DFT results

Within RPBE//r²SCAN+rVV10, the reaction HBr(g) → HBr(surface, split or whole) on originally pristine β-phase Si₃N₄(101̄0) surface that has adsorbed 4.5 HBr per square nanometer (1.32 nm² cell) (remark: not checked against measurements; a rebuilt layer, which a real surface needn't reach) is found to have a mean energy change of the reaction on going from zero to this coverage of -2.97 eV and a mean ΔE_rxn from 3.0 nm⁻² up to this coverage of -1.80 eV.
Within RPBE//r²SCAN+rVV10, the reaction HCl(g) → HCl(surface, split or whole) on hydroxylated m-ZrO₂(001) (7.5 bridging OH/nm²) after adsorption of 7.5 HCl/nm² (1.07 nm² cell) (remark: not checked against measurements; a rebuilt layer, which a real surface needn't reach) is found to have a mean energy change of the reaction on going from zero to this coverage of -0.30 eV and a mean ΔE_rxn from 5.6 nm⁻² up to this coverage of 0.23 eV.